Computed values

InGa2As3 in Imm2, (100) surface, 4.1 Å film by LDA -> average nearest-neighbor distance 2.421 angstrom, film thickness t from the outermost nuclear positions 2.569 angstrom, shortest nearest-neighbor distance 2.386 angstrom
(001)-oriented MnP-type platinum monogermanide surface, d_slab = 12.2 Å by PBEsol -> average nearest-neighbor distance 2.482 angstrom, film thickness t from the outermost nuclear positions 11.29 angstrom, shortest nearest-neighbor distance 2.443 angstrom
In2GaAlN4 in P3m1, (11-20) surface, 8.4 Å film by PBE -> average nearest-neighbor distance 1.980 angstrom, film thickness t from the outermost nuclear positions 7.372 angstrom, shortest nearest-neighbor distance 1.815 angstrom
Sn2Pt2S7Se in Cm, sheet, 2 layers by r²SCAN+D3(BJ) -> average nearest-neighbor distance 2.452 angstrom, vertical distance between the top and bottom atoms 8.865 angstrom, average interlayer distance d 5.825 angstrom
(110)-oriented thortveitite-type cadmium pyroarsenate surface, d_slab = 10.9 Å by PBEsol -> average nearest-neighbor distance 1.803 angstrom, film thickness t from the outermost nuclear positions 10.02 angstrom, shortest nearest-neighbor distance 1.692 angstrom
(110)-oriented B19 MgCd surface, d_slab = 6.9 Å by PBE -> average nearest-neighbor distance 3.029 angstrom, film thickness t from the outermost nuclear positions 5.617 angstrom, shortest nearest-neighbor distance 3.020 angstrom
(0001)-oriented hexagonal Ag3Cd surface in P6_3/mmc, d_slab = 9.5 Å by PBEsol -> average nearest-neighbor distance 2.884 angstrom, film thickness t from the outermost nuclear positions 7.335 angstrom, shortest nearest-neighbor distance 2.878 angstrom
NiAs-type SnCu in P63/mmc, (10-10) surface, 10.6 Å film by LDA -> average nearest-neighbor distance 2.534 angstrom, film thickness t from the outermost nuclear positions 8.997 angstrom, shortest nearest-neighbor distance 2.460 angstrom
NbW in Cmmm, (100) surface, 9.6 Å film by PBEsol -> average nearest-neighbor distance 2.693 angstrom, film thickness t from the outermost nuclear positions 7.962 angstrom, shortest nearest-neighbor distance 2.625 angstrom
hexagonal VPBr in P6_3mc, 2D form, 2-layer-thick film by PBE+D3(BJ) -> average nearest-neighbor distance 2.424 angstrom, vertical distance between the top and bottom atoms 9.041 angstrom, average interlayer distance d 5.902 angstrom
(11-20)-oriented trigonal NbSiC2 surface in P3m1, d_slab = 8.0 Å by PBE -> average nearest-neighbor distance 1.924 angstrom, film thickness t from the outermost nuclear positions 6.809 angstrom, shortest nearest-neighbor distance 1.779 angstrom
(010)-oriented monoclinic Li2Au3Sn surface in C2/m, d_slab = 4.2 Å by PBE -> average nearest-neighbor distance 2.649 angstrom, film thickness t from the outermost nuclear positions 2.470 angstrom, shortest nearest-neighbor distance 2.603 angstrom
(0001)-oriented rhombohedral Mg2Pt3O8 surface in R-3m, d_slab = 9.7 Å by PBEsol -> average nearest-neighbor distance 2.012 angstrom, film thickness t from the outermost nuclear positions 7.074 angstrom, shortest nearest-neighbor distance 1.946 angstrom
(010)-oriented monoclinic In2AlP3 surface in Cc, d_slab = 12.2 Å by PBEsol -> average nearest-neighbor distance 2.410 angstrom, film thickness t from the outermost nuclear positions 10.74 angstrom, shortest nearest-neighbor distance 2.328 angstrom
AuAg3, film, in (0001) orientation,, ca. 10 Å thick, outermost silver exchanged for indium by PBE -> average nearest-neighbor distance 2.926 angstrom, vertical distance between the top and bottom atoms 7.630 angstrom, distance from a substituent to the closest unsubstituted atom of the slab 2.929 angstrom
(110)-oriented B2 RuTi surface in Pm-3m, d_slab = 12.9 Å by r2SCAN -> average nearest-neighbor distance 2.606 angstrom, film thickness t from the outermost nuclear positions 10.89 angstrom, shortest nearest-neighbor distance 2.514 angstrom